{"compound": "thorium grain-boundary diffusion along the CSL Σ5 (310)[001] symmetric tilt boundary in face-centred cubic iridium", "method": "RPBE", "remark": "the same calculation in r2SCAN missed its lab check", "activation energy including any defect formation (along [001]) [eV]": 3.77, "activation energy including any defect formation (along [1-30]) [eV]": 3.55, "activation energy in the easiest direction minus the bulk's [eV]": 0.69, "activation energy in the easiest direction minus the bulk's, plus the segregation energy [eV]": -2.92}
{"compound": "beta-Si₃N₄", "system": "C–Hf defect pair (C_Si–Hf_Si), net spin moment: 0 μB for charge 0, 1 μB for charge -1", "method": "HISS", "mass-weighted displacement ΔQ between the charge states (0/-1) [amu^½ Å]": 1.58, "largest displacement of an atom between the charge states (0/-1) [Å]": 0.13}
{"compound": "Al vacancy near the interface of pseudomorphic Al₀.₅Ga₀.₅N on GaN(0001)", "system": "1.6 Å into the Al0.5Ga0.5N from interface 1, the Ga face, (0001), of GaN against Al0.5Ga0.5N, at a site bonded to 4 N, Fermi level at the VBM of GaN, against fcc Al", "method": "HISS", "remark": "one site in one model; a hybrid's energy for a metal is a doubtful reference; not checked against measurements", "formation energy (charge 0) [eV]": 9.99, "formation energy (charge -1) [eV]": 11.65, "formation energy (charge -2) [eV]": 13.83, "formation energy (charge -3) [eV]": 16.45}
{"compound": "H-terminated Ge(001)-(2×1) except at the reaction site", "system": "reaction SnCl4(g) → SnCl3* + Cl* (dissociative adsorption; SnCl3 goes to the Sn atom and Cl to the Ge atom) at neighbouring atoms of two dimers in one row (bare Ge and bare Sn), slab model with a 2.56 nm² lateral cell", "method": "r2SCAN+rVV10", "zero-point correction to the reaction energy (from the separated reactants to the product) [eV]": 0.03}
{"compound": "amorphous Ga-Zn oxide (Ga:Zn = 1:2)", "system": "Zn atom (bonded to 4 O at 1.89 to 2.05 Å), defect-free, quenched sample 7", "method": "HSE06 on r2SCAN geometries", "remark": "such values missed their lab check; a learned potential made the glass", "quadrupole coupling C_Q of ⁶⁷Zn [MHz]": 21.1}
{"compound": "interstitial H in amorphous Sn-Zn oxide (Sn:Zn = 1:1)", "system": "155-atom sample no. 6, Fermi level at the conduction band minimum, against ½H2", "method": "DD-PBE0", "remark": "a learned potential made the glass; not checked against measurements; includes a lasting rearrangement of the glass", "formation energy at the most stable site (charge -1, as a hydroxyl beside two trapped electrons) [eV]": 0.40}
{"compound": "gas-phase dissociative ionization e⁻ + NbEtF4 → NbEtF3 + F⁺ + 2 e⁻", "method": "CCSD(T)//ωB97X-D3(BJ)", "remark": "not checked against measurements", "thermochemical threshold energy at 0 K [eV]": 22.74}
{"compound": "isolated Cr atom adsorbed at the B-type ledge of Hf(0001) (triangular microfacet geometry)", "method": "DFT-PBEsol", "remark": "the same calculation in r2SCAN+rVV10 missed its lab check on metal adatoms", "adsorption energy at the step's foot, from the free atom (negative if bound) [eV]": -3.767}
{"compound": "the reaction Mo((CH3)3CN)2(N(CH3)2)2* → Mo((CH3)3CN)2(CH3NCH2)(N(CH3)2)* + H* on Mo(110) precovered with 4.6 CN per nm²", "system": "1.75 nm² cell", "method": "r2SCAN+rVV10//rev-vdW-DF2", "remark": "the same calculation in rev-vdW-DF2 missed its lab check on clean surfaces' barriers; the surface itself rearranges; the layer rearranges into a higher form than its reference, and a lower one may exist", "activation barrier from the adsorbed reactant [eV]": 0.62, "energy of the transition state relative to the gas-phase reactant [eV]": -1.98}
{"compound": "hydroxyl-covered monoclinic HfO₂(1̄11) with OH densities of 2.3 nm⁻² (terminal) and 2.3 nm⁻² (bridging)", "system": "Cl atom (bonded to Hf of the surface; accepting an H bond from O) of reacted SiMeCl3 (split into CH3Cl2Si (on Hf and O) and Cl (on Hf)), coverage = 0.76/nm2", "method": "r2SCAN on r2SCAN+rVV10 geometries", "remark": "other products may be lower", "Bader charge of Cl (ground state) [e]": -0.70, "Bader charge of Cl (with the core hole, counting its charge) [e]": 0.05, "adsorbate's gain of Bader electrons with the core hole (which overstates the charge transfer)": 0.22}
{"compound": "wurtzite ZnO with Na on 25% of the cation sites and In on 25% of the cation sites", "system": "stress-free, one quasi-random Zn24Na12In12O48 cell, single domain", "method": "DFT (r2SCAN)", "remark": "the same calculation in r2SCAN+rVV10 missed its lab check; uncertain, as one strain is very soft", "piezoelectric constant d31 [pm/V]": -60.4, "piezoelectric constant d15 [pm/V]": -27.8}
{"compound": "Ta", "space_group": "P4₂/mnm", "system": "H interstitial, another low-energy configuration, H with 4 neighboring Ta, 1.93 Å from the closest Ta site of the perfect crystal", "method": "r2SCAN+rVV10 on rescaled r2SCAN geometries", "remark": "not checked against measurements", "relative energy (above r2SCAN's most stable site, which has H next to 4 Ta; without zero-point energy) [eV]": 0.06}
{"compound": "rhombohedral BaTiO₃", "system": "Rh atom occupying a Ti lattice site", "method": "DD-RSH-CAM", "remark": "less sure for a partly filled d or f shell", "transition level above valence band (-1/-2) [eV]": 3.56, "transition level below conduction band (-1/-2) [eV]": 1.63}
{"compound": "interstitial Ni in amorphous Ni₅₀Ta₅₀", "system": "atom relaxed after insertion at the largest voids, unweighted mean over sites", "method": "DFT (r2SCAN)", "remark": "not checked against measurements; a learned potential made the glass; other atoms move most in some hops", "solution energy at the easiest hop's saddle (against bulk Ni) [eV]": 1.34}
{"compound": "clean hexagonal La₂O₃(0001)", "system": "band of the antisymmetric C-H stretch of CH3 bonded to Si (the lower in wavenumber of 2 such; 5 modes per cell) at the reacting site after the step SiMe3(NMe2) → SiMe3* + NMe2*, computational cell 1.2 nm² in area", "method": "rev-vdW-DF2", "remark": "such values missed their lab check in r2SCAN+rVV10; the product may have lower forms", "harmonic wavenumber (intensity-weighted mean) [cm-1]": 2983}
{"compound": "additional S atom in a-Ti₃₇Al₂₇C₃₆", "system": "mean across simulation boxes, uncorrected for zero-point motion", "method": "PBEsol on rescaled r2SCAN geometries", "remark": "not checked against measurements; a site's energy may be too low, if the glass itself settled; a cell of the glass isn't fully settled; a most stable site has a host atom moved to another place, and a lower one may have been missed; the glass itself settled at a site, which makes this unsure; a learned potential made the glass", "solution energy at the most stable site (per atom, from triplet S2 gas) [eV]": -2.46}